At the DFT-HSE06 level, the nitrogen vacancy (V<sub>N</sub>) in β-silicon nitride (charge -2, spin 1/2, on the N site with 3 Si at a mean 1.74 Å, about Cs symmetry, nucleus: Si with 4 N at 1.71 to 1.75 Å, 5.19 Å from the atom with the most spin, mean of 2 alike) (remark: the isotropic part lacks core polarization) shows a ²⁹Si isotropic hyperfine coupling constant of -56.0 MHz and a ²⁹Si anisotropic hyperfine parameter b (with A∥ = a + 2b) of -2.60 MHz.
According to ωB97M-V/SMD//B3LYP-D4 with no outer waters, the aqueous-phase conversion of [B(OH)<sub>4</sub>]⁻ to [B(C<sub>2</sub>H<sub>4</sub>NO<sub>2</sub>)(OH)<sub>3</sub>]⁻ by C<sub>2</sub>H<sub>5</sub>NO<sub>2</sub> with release of H<sub>2</sub>O (ligand, in any protonation state: glycinate) (remark: not checked against measurements, and ωB97M-V/SMD's mean absolute error on binding constants is 8.1 log units) has a base-10 logarithm of the equilibrium constant at 25 °C of 0.4 and a standard molar Gibbs energy of reaction at 25 °C of -2.3 kJ/mol.
According to ωB97M-V//ωB97X-D3(BJ), gaseous GeF3Br (name: bromotrifluorogermane) has a Br 4p character of the vertically ionized orbital of 94 % and a r.m.s. radius of the orbital that loses an electron on vertical ionisation of 1.3 Å.
At the scalar-relativistic PBE0 level, an isolated neutral Be–Ar atom pair (lowest-energy state found, with respect to the isolated atoms) (remark: not checked against measurements) shows a V(r = 0.7 Å) of 98.31 eV, a V(r = 0.8 Å) of 66.75 eV, a V(r = 0.9 Å) of 44.51 eV, a V(r = 1 Å) of 29.28 eV, a V(r = 1.1 Å) of 19.22 eV and a V(r = 1.2 Å) of 12.73 eV.
At the DFT-PBEsol level, Re at the coincidence interface of Mo(110) with β-Si3N4(0001) (one solute atom per 1.05 nm², matched at 15:2 surface cells, rotated by 19.5°, Si3N4 strained by 3.6% and 1.5%) (remark: the same calculation in r2SCAN missed its lab check; an idealized interface, with no sites tried inside the Si3N4; the fracture surfaces are metastable) shows a change in ideal work of separation per segregant atom, Rice-Wang thermodynamic model, segregant on the Mo fracture surface (negative if embrittling) of 0.42 eV.
According to PBE0-D3(BJ) on r2SCAN+rVV10 geometries, the reaction Al-O + H2S → Al-SH + H-O of one molecule with one Al-O bond in amorphous-phase Al<sub>2</sub>O<sub>3</sub> (representative scissile bond of 1.82 Å, attacked Al center 5-fold coordinated by O, departing O 3-fold by Al, angled 118° and 132° from that bond) (remark: a learned potential made the glass) has a theoretical band gap at Γ of the host cell before the molecule is added of 6.23 eV and a theoretical zone-centre energy gap of the cell before the neighbouring molecule reacts of 6.24 eV.
According to DFT-r2SCAN, an In atom (neighbours O at 2.05, 2.06, 2.07, 2.12 and 2.56 Å; nearest metal Ga at 3.07 Å; 2.69 Å from the defect) at interstitial H (charge 0; as H on metal; nearest metals Zn at 1.8 Å, Zn at 1.8 Å, In at 2.7 Å, Ga at 2.9 Å and In at 3.1 Å) in a-InGaZnO<sub>4</sub> (low density, 4.75 g/cc) (remark: a learned potential made the glass; the structure isn't a minimum in HSE06; this method's Ga and In couplings were 30 to 70% too small in two measured radicals; the isotropic part lacks core polarization; this form is never the stable one in HSE06) has a Fermi contact term for ¹¹⁵In of -45.8 MHz, a smallest-magnitude principal value of the ¹¹⁵In hyperfine tensor of -44.6 MHz, a second-strongest principal hyperfine coupling to the indium-115 nucleus of -45.1 MHz and a ¹¹⁵In A-tensor principal value (largest by absolute value) of -47.9 MHz.
At the r2SCAN-D4//ωB97X-D3(BJ) level, gaseous WO(OMe)2 (name: dimethoxooxotungsten) (remark: not checked against measurements) shows an IE_v of 7.13 eV, an adiabatic ionization energy (AIE) of 6.99 eV, an EA_adiab of 0.49 eV and an anion vertical electron detachment energy (VEDE) of 0.99 eV.
At the CCSD(T)//PBE0-D3(BJ) level, the gas-phase reaction SnCl3(NHiPr) → SnHCl3 + HN=CMe2 (remark: not checked against measurements) shows a ΔH_298K for the reaction of 91.0 kJ/mol.
According to DFT-r2SCAN, Cl occupying Si sites at the coincidence-lattice interface of tetragonal MoSi<sub>2</sub>(110) against Ti-terminated TiN(111) (one impurity atom per 0.71 nm², near-coincidence match of 4:9 surface cells, in-plane rotation 0.1°, misfit accommodated by straining TiN 0.9% and 0.6%) (remark: not checked against measurements; an idealized interface, with no sites tried inside the TiN; the conductor would break within itself first) has a free-surface segregation energy from a substitutional site in bulk MoSi<sub>2</sub> (negative if bound), solute on the MoSi<sub>2</sub> fracture surface of -5.04 eV.
According to ωB97M-V//ωB97X-D3(BJ), gaseous Pd(PMe3) (name: (trimethylphosphine)palladium) (remark: not checked against measurements) has an IE_v of 6.78 eV and an adiabatic ionization energy (AIE) of 6.59 eV.
At the DD-PBE0 on HSE06 geometries level, nickel substituting for silicon (Ni<sub>Si</sub>) in 4H-silicon carbide (4H polytype, charge +1, spin 1/2, on the hexagonal site of Si, about Cs symmetry, nucleus: Ni with 4 C at 1.92 to 1.94 Å, part of the defect and with the most spin) (remark: transition-metal guests' couplings missed their lab check; much of the isotropic part may be the PAW potential's error; the orbital term is left out, and may be large) shows a ⁶¹Ni isotropic hyperfine coupling constant a<sub>iso</sub> of 30.4 MHz.
According to r2SCAN-D4//ωB97X-D3(BJ), the reactant complex of the gas-phase protolysis MoH2Cp2 + HI → MoHCp2I + H2 (singlet) (remark: not checked against measurements) has an enthalpy relative to the separated reactants at 298 K of -36.0 kJ/mol.
At the transition-state theory on rev-vdW-DF2//r2SCAN+rVV10 level, tetrakis(dimethylamido)molybdenum adsorbed on a full inhibitor layer of bis(dimethylamino)dimethylsilane (bound by SiMe2(NMe2)2 → SiC6H17N2* + ½ H2; 2.0 per nm²) on bare Mo(110) (1.54 nm² cell, gas at 10 Pa) (remark: not checked against measurements; its electronic state is in doubt; with estimated vibrations) shows a common logarithm of the fraction of sites occupied by the intact molecule at equilibrium at 250 °C, disregarding reactions of -11.1.
According to DFT-r2SCAN, palladium substituting for nickel (Pd<sub>Ni</sub>) in cubic NiAl (nickel monoaluminide) (space group No. 221) (element-rich limits at μ<sub>i</sub> = μ<sub>i</sub>(pure element) or where a vacancy formation energy reaches zero, other compounds neglected) (remark: not checked against measurements) has a Pd impurity formation energy in the Ni-rich limit, referenced to bulk Pd of -0.19 eV and a Pd impurity formation energy in the Al-rich limit, referenced to bulk Pd of -1.24 eV.
At the optB88-vdW//rev-vdW-DF2 level, the reaction Ta(CH3O)2(NH)* → Ta(CH3O)(NH)* + CH3O* on N-terminated ε-TaN(10-11) (remark: the same calculation in rev-vdW-DF2 missed its lab check; an earlier saddle may be higher) shows a reaction barrier measured from the adsorbed reactant of 1.22 eV.
According to r2SCAN-D4//ωB97X-D3(BJ), the process Ge<sub>2</sub>H<sub>6</sub>(g) + e⁻ → GeH<sub>2</sub>(GeH<sub>3</sub>)(g) + H⁺(g) + 2e⁻ (remark: not checked against measurements) has a reaction threshold energy from thermochemistry at 0 K of 16.97 eV.
According to DFT-r2SCAN, Sb substituting for Si at the coincidence interface of tetragonal WSi2(110) with Ti-terminated TiN(111) (one solute atom per 0.71 nm², matched at 4:9 surface cells, rotated by 0.2°, TiN strained by 1.2% and 0.4%) (remark: not checked against measurements; an idealized interface, with no sites tried inside the TiN; the conductor would break within itself first) has a free-surface segregation energy from a substitutional site in bulk WSi<sub>2</sub> (negative if bound), solute on the WSi<sub>2</sub> fracture surface of -3.13 eV.
According to r2SCAN+rVV10, the TaF<sub>5</sub> adsorption complex on clean W(110) (adsorbed as the whole molecule, 0.88 per square nanometre) (remark: this method missed its lab check; counts from the monomer, though the vapour can be largely dimers; at best metastable, as a reacted form is lower in r2SCAN+rVV10) has an adsorption energy E<sub>ads</sub> (negative = exothermic) of -2.23 eV.
According to r2SCAN+rVV10, Ge-doped SrTiO<sub>3</sub> perovskite (1 Ge replacing Ti per 8 f.u.) (space group R-3, zero stress, pseudocubic axes with a ≤ b ≤ c) (remark: this method missed its lab check; functionals disagree on whether it's polar; its symmetry isn't settled; omits the quantum motion that keeps real SrTiO3 non-polar) has a frequency of the soft mode polarized along a of 62 cm-1, a soft TO mode frequency for E ∥ b of 62 cm-1, a soft-mode frequency ω<sub>s</sub> in the c direction of 62 cm-1, a proportion of the ionic dielectric response along a arising from the soft phonon of 0.35, a soft-mode fraction of the ionic dielectric constant along b of 0.35 and a soft-mode share of the c-axis lattice permittivity of 0.35.
At the DFT-PBEsol level, the (7 5 -1) surface of Cu (space group Fm-3m) (unreconstructed, vicinal to (110)) (remark: not checked against measurements) shows a WF of 4.46 eV.
At the r2SCAN+rVV10 level, perovskite-phase SrTiO<sub>3</sub> ((110) film clamped to the lattice of SrVO3, space group Imm2, pseudocubic axes a ≤ b) (remark: not checked against measurements; functionals disagree on whether it's polar; omits the quantum motion that keeps real SrTiO3 non-polar) shows an average polar displacement of Ti along a of 0.015 Å, a site-averaged Ti polar displacement δ<sub>b</sub> of 0.015 Å and a mean Ti polar displacement ⟨u<sub>c</sub>⟩ of 0.000 Å.
At the ωB97M-V/SMD//B3LYP-D4 level, TS2 for Si–O cleavage in Si(OH)<sub>3</sub>-OSi(OH)<sub>3</sub> (SiO<sub>2</sub> cluster model) by F⁻ in water (4 further explicit waters, etchant at 1 mol/L, associative path; at this point: Si-O breaks) shows a Wiberg bond index (WBI) for the Si-O bond to the departing group of 0.20, a partial charge on the central Si from IAO population analysis of 1.94 e and a q<sub>IAO</sub>(leaving O) of -1.07 e.
According to transition-state theory on optB88-vdW//r2SCAN+rVV10, HfCl4 adsorbed on a full inhibitor layer of (dimethylamino)trimethylsilane (bound by SiMe3(NMe2) + H* → SiC3H9* + C2H7N; 3.9 per nm²), less one molecule per cell, on amorphous Ta<sub>2</sub>O<sub>5</sub> film surface with an areal OH density of 4.7/nm² (A = 1.27 nm², P = 10 Pa) (remark: not checked against measurements; one patch of a glass that a learned potential made; the slab has a lower form; with estimated vibrations) has a common logarithm of the fraction of sites occupied by the intact molecule at equilibrium at 250 °C, disregarding reactions of -5.7.
At the PBE0-D3(BJ)//ωB97X-D3(BJ) level, the process CF<sub>2</sub>Cl(g) + e⁻ → CF<sub>2</sub>(g) + Cl⁺(g) + 2e⁻ (remark: not checked against measurements) shows a reaction threshold energy from thermochemistry at 0 K of 15.36 eV.
According to r2SCAN+rVV10, HfCp(NMe2)3 adsorbed on bare TiN(111), ending in Ti (coverage 0.68 per nm², reacted: split into HfC11H20N3 (on Ti) and 3 × H (on Ti), 3 Hf-C and 4 C-H bonds opened and 1 Hf-H bond formed) (remark: this method missed its lab check; the slab's magnetism is unchecked; the slab's magnetism is probably much exaggerated; other products may be lower) has a ΔE<sub>ads</sub>, reactive, from the gas phase (exothermic < 0) of -9.59 eV.
At the rev-vdW-DF2 level, W_3/CH<sub>3</sub>–Si(111) (one CH<sub>3</sub> on each top-layer Si atom) (lowest-energy structure found, unreacted with the surface) (remark: the same calculation in r2SCAN+rVV10 missed its lab check; may include a change of the surface itself; rests on an intact structure that is metastable against reacting with the surface; the flat form isn't level) shows a cluster binding energy per atom vs. separated adatoms on the surface (positive = bound) of 3.50 eV, an adatom detachment energy (one atom, final state an isolated adatom) of 5.34 eV, a formation energy per atom with respect to bulk metal of 4.97 eV and a per-atom atomisation energy of the adsorbed cluster into gas-phase atoms, leaving the clean slab of 3.76 eV.
At the RPBE + dilute-defect thermodynamics level, cubic Al<sub>3</sub>Sc (scandium trialuminide) (space group No. 221) (Sc-rich by 0.2 at.%) (remark: the same calculation in r2SCAN missed its lab check on diffusion in compounds; no saddle was resolved above the path's highest minimum; the saddle point is unconfirmed) shows an Arrhenius activation energy of diffusion by Al interstitials at 300 °C, including defect formation and migration of 3.26 eV.
According to DFT (LDA), ZrO<sub>2</sub> with the monoclinic P21/c structure and dual cation substitution by In (6.25%) and Nb (6.25%) (cell and ions relaxed to zero stress, single Zr<sub>28</sub>In<sub>2</sub>Nb<sub>2</sub>O<sub>64</sub> SQS cell) (remark: not checked against measurements) has a minimum pseudocubic lattice parameter of 5.076 Å, a b<sub>pc</sub> (a<sub>pc</sub> ≤ b<sub>pc</sub> ≤ c<sub>pc</sub>) of 5.176 Å and a longest pseudocubic lattice constant of 5.233 Å.
At the r2SCAN + defect scattering theory level, a selenium substitutional (Se<sub>Ir</sub>) in cubic Ir (iridium) (space group No. 225) shows a Δρ<sub>0</sub>/c in the dilute limit of 5.18 μΩ cm per at.%.
According to ωB97X-D3(BJ), gaseous SiBr3 (name: tribromosilyl radical) has a center-to-ligand Si-Br separation of 2.202 Å, a smallest Br–Si–Br bond angle of 109 degrees and a ∠(Br–Si–Br)_max of 110 degrees.
At the PBE0-D3(BJ)//ωB97X-D3(BJ) level, the gas-phase dissociative electron attachment e⁻ + HCN → CN + H⁻ (parent molecule: hydrogen cyanide) (remark: not checked against measurements) shows a reaction threshold energy from thermochemistry at 0 K of 4.84 eV.